Calculations on the reaction Mo((CH3)3CN)2(C2H5)Cl* → Mo((CH3)3CN)2(C2H4)Cl* + H* on Mo(110) with harmonic transition-state theory on RPBE//rev-vdW-DF2 (remark: a bond is so stretched that an adsorbate may be little more than its pieces) yield a decadic logarithm of the forward rate coefficient in s⁻¹ at 200 °C of 5.7, a decadic logarithm of the forward rate coefficient in s⁻¹ at 300 °C of 6.8 and a decadic logarithm of the forward rate coefficient in s⁻¹ at 400 °C of 7.6. With harmonic transition-state theory on r2SCAN+rVV10//rev-vdW-DF2, we obtain for SiI2CH2CHCH2* ⟶ SiICH2CHCH2* + I* at the Ni-terminated (100) facet of δ-phase Ni2Si (lattice constants b < a < c) (remark: the same calculation in rev-vdW-DF2 missed its lab check on barriers) a decadic logarithm of the forward rate coefficient in s⁻¹ at 200 °C of 12.1, a decadic logarithm of the forward rate coefficient in s⁻¹ at 300 °C of 12.2, a decadic logarithm of the forward rate coefficient in s⁻¹ at 400 °C of 12.2 and a log₁₀(k_−1/s⁻¹), reverse step, per site with θ = 1 for each reacting adsorbate, T = 300 °C of 9.5. With harmonic transition-state theory on rev-vdW-DF2, we obtain for the reaction Me-amd* → CH3NC(CH2)NCH3* + H* on Si-terminated NiSi2(111) (Me-amd: N,N'-dimethylacetamidinate) (remark: this method missed its lab check on barriers) a decadic logarithm of the forward rate coefficient in s⁻¹ at 200 °C of 3.8, a decadic logarithm of the forward rate coefficient in s⁻¹ at 300 °C of 5.3, a decadic logarithm of the forward rate coefficient in s⁻¹ at 400 °C of 6.4 and a log₁₀(k_−1/s⁻¹), reverse step, per site with θ = 1 for each reacting adsorbate, T = 300 °C of 6.6. With harmonic transition-state theory on RPBE//rev-vdW-DF2, we obtain for the dissociation of adsorbed CHCHCCHC into adsorbed CCHCCHC and H on Ni(111) a decadic logarithm of the forward rate coefficient in s⁻¹ at 200 °C of 5.4, a decadic logarithm of the forward rate coefficient in s⁻¹ at 300 °C of 6.8, a decadic logarithm of the forward rate coefficient in s⁻¹ at 400 °C of 7.8 and a log₁₀(k_−1/s⁻¹), reverse step, per site with θ = 1 for each reacting adsorbate, T = 300 °C of 7.9. With harmonic transition-state theory on optB88-vdW//rev-vdW-DF2, we obtain for the TiI* + H* → Ti* + HI* step on the Al-terminated (110) facet of Al3Ti (remark: the same calculation in rev-vdW-DF2 missed its lab check on barriers; a lower minimum lies just before the saddle) a log10 of the forward reaction rate per site in s⁻¹ at unit coverages and 200 °C of -9.9, a log10 of the forward reaction rate per site in s⁻¹ at unit coverages and 300 °C of -5.8 and a log10 of the forward reaction rate per site in s⁻¹ at unit coverages and 400 °C of -3.0. With harmonic transition-state theory on optB88-vdW//rev-vdW-DF2, we obtain for the reaction Mo((CH3)3CN)2N* → Mo((CH3)3CN)N* + (CH3)3CN* on Mo/N-terminated β-Mo2N(001) (remark: the same calculation in rev-vdW-DF2 missed its lab check on barriers; the program warned about an electronic state; the saddle has no imaginary mode on a rigid slab) a decadic logarithm of the forward rate coefficient in s⁻¹ at 200 °C of 3.6, a decadic logarithm of the forward rate coefficient in s⁻¹ at 300 °C of 5.1, a decadic logarithm of the forward rate coefficient in s⁻¹ at 400 °C of 6.2 and a log₁₀(k_−1/s⁻¹), reverse step, per site with θ = 1 for each reacting adsorbate, T = 300 °C of 6.2. With harmonic transition-state theory on optB88-vdW//rev-vdW-DF2, we obtain for SiF3N(CH3)2* → SiF2N(CH3)2* + F* on C49 TiSi2(021) (Si-terminated, a < c < b setting) (remark: the same calculation in rev-vdW-DF2 missed its lab check on barriers; DFT didn't follow the whole path) a decadic logarithm of the forward rate coefficient in s⁻¹ at 200 °C of 4.8, a decadic logarithm of the forward rate coefficient in s⁻¹ at 300 °C of 5.8, a decadic logarithm of the forward rate coefficient in s⁻¹ at 400 °C of 6.6, a log₁₀(k_−1/s⁻¹), reverse step, per site with θ = 1 for each reacting adsorbate, T = 300 °C of 5.0 and a log₁₀ of the surface reaction probability per collision from the gas phase at 300 °C of -6.2. Calculations on the reaction SiClN(CH3)2* → SiN(CH3)2* + Cl* on Si-terminated IrSi(011) (axes b < a < c) with harmonic transition-state theory on r2SCAN+rVV10//rev-vdW-DF2 (remark: the same calculation in rev-vdW-DF2 missed its lab check on barriers) yield a decadic logarithm of the forward rate coefficient in s⁻¹ at 200 °C of 4.0, a decadic logarithm of the forward rate coefficient in s⁻¹ at 300 °C of 5.5, a decadic logarithm of the forward rate coefficient in s⁻¹ at 400 °C of 6.6 and a log₁₀(k_−1/s⁻¹), reverse step, per site with θ = 1 for each reacting adsorbate, T = 300 °C of 8.7. With harmonic transition-state theory on RPBE//rev-vdW-DF2, we obtain for Ni(tmeda)Cl2 + AlH2 → Ni(tmeda)Cl + AlH2Cl with each species adsorbed on Al/Ni-terminated NiAl(110) (tmeda: tetramethylethylenediamine) (remark: the saddle is only one stage's, and another may be higher; DFT didn't follow the whole path) a log10 of the forward reaction rate per site in s⁻¹ at unit coverages and 200 °C of 10.5, a log10 of the forward reaction rate per site in s⁻¹ at unit coverages and 300 °C of 10.8, a log10 of the forward reaction rate per site in s⁻¹ at unit coverages and 400 °C of 11.0 and a log₁₀(k_−1/s⁻¹), reverse step, per site with θ = 1 for each reacting adsorbate, T = 300 °C of 0.9. Calculations on H loss from cyclic C(CHCH)CHCHCHCH* to cyclic C(CHC)CHCHCHCH* and adsorbed H on Al-terminated RuAl(100) with harmonic transition-state theory on r2SCAN+rVV10//rev-vdW-DF2 (remark: the same calculation in rev-vdW-DF2 missed its lab check on barriers) yield a decadic logarithm of the forward rate coefficient in s⁻¹ at 200 °C of 3.0, a decadic logarithm of the forward rate coefficient in s⁻¹ at 300 °C of 4.7, a decadic logarithm of the forward rate coefficient in s⁻¹ at 400 °C of 5.9 and a log₁₀(k_−1/s⁻¹), reverse step, per site with θ = 1 for each reacting adsorbate, T = 300 °C of 11.2. Calculations on NH3* + F* -> NH2* + HF* on Al/Rh-terminated RhAl (110) with harmonic transition-state theory on optB88-vdW//rev-vdW-DF2 (remark: the same calculation in rev-vdW-DF2 missed its lab check on barriers; a lower minimum lies just before the saddle) yield a log10 of the forward reaction rate per site in s⁻¹ at unit coverages and 200 °C of 0.5, a log10 of the forward reaction rate per site in s⁻¹ at unit coverages and 300 °C of 2.4 and a log10 of the forward reaction rate per site in s⁻¹ at unit coverages and 400 °C of 3.7. Calculations on the elementary step SiHF2* → SiHF* + F* on Si-terminated MoSi2(10-11) (hexagonal phase) with harmonic transition-state theory on rev-vdW-DF2 (remark: this method missed its lab check on barriers; the surface itself rearranges; a pose with a barely broken bond is lower) yield a decadic logarithm of the forward rate coefficient in s⁻¹ at 200 °C of 12.1, a decadic logarithm of the forward rate coefficient in s⁻¹ at 300 °C of 12.2 and a decadic logarithm of the forward rate coefficient in s⁻¹ at 400 °C of 12.3. With harmonic transition-state theory on rev-vdW-DF2, we obtain for the reaction hfac* + NH3* → Hhfac* + NH2* on Rh(211) (Hhfac: hexafluoroacetylacetone (enol), hfac: hexafluoroacetylacetonate) (remark: this method missed its lab check on barriers; a lower minimum lies just before the saddle) a log10 of the forward reaction rate per site in s⁻¹ at unit coverages and 200 °C of 2.7, a log10 of the forward reaction rate per site in s⁻¹ at unit coverages and 300 °C of 4.2 and a log10 of the forward reaction rate per site in s⁻¹ at unit coverages and 400 °C of 5.3. Calculations on the dissociation of adsorbed CH2CH into adsorbed CH2C and H on Co(0001) with harmonic transition-state theory on optB88-vdW//rev-vdW-DF2 (remark: the same calculation in rev-vdW-DF2 missed its lab check on barriers) yield a decadic logarithm of the forward rate coefficient in s⁻¹ at 200 °C of 11.2, a decadic logarithm of the forward rate coefficient in s⁻¹ at 300 °C of 11.6, a decadic logarithm of the forward rate coefficient in s⁻¹ at 400 °C of 11.8 and a log₁₀(k_−1/s⁻¹), reverse step, per site with θ = 1 for each reacting adsorbate, T = 300 °C of 8.4. Calculations on the reaction IrCp(CO)* → Ir(CO)* + (Cp)* on Ir(111) with harmonic transition-state theory on rev-vdW-DF2 (remark: this method missed its lab check on barriers) yield a decadic logarithm of the forward rate coefficient in s⁻¹ at 200 °C of 6.9, a decadic logarithm of the forward rate coefficient in s⁻¹ at 300 °C of 7.7, a decadic logarithm of the forward rate coefficient in s⁻¹ at 400 °C of 8.3 and a log₁₀(k_−1/s⁻¹), reverse step, per site with θ = 1 for each reacting adsorbate, T = 300 °C of 9.0. With harmonic transition-state theory on r2SCAN+rVV10//rev-vdW-DF2, we obtain for the carbon-depositing step CHC* → CH* + C* on the (10-15) face of ruthenium (remark: the same calculation in rev-vdW-DF2 missed its lab check on barriers) a decadic logarithm of the forward rate coefficient in s⁻¹ at 200 °C of -1.0, a decadic logarithm of the forward rate coefficient in s⁻¹ at 300 °C of 1.4, a decadic logarithm of the forward rate coefficient in s⁻¹ at 400 °C of 3.1 and a log₁₀(k_−1/s⁻¹), reverse step, per site with θ = 1 for each reacting adsorbate, T = 300 °C of 1.5.